DFT results

Formula  Space group  Functional  Volume [Å³ per atom]
NiPd  C2/m  r²SCAN  13.0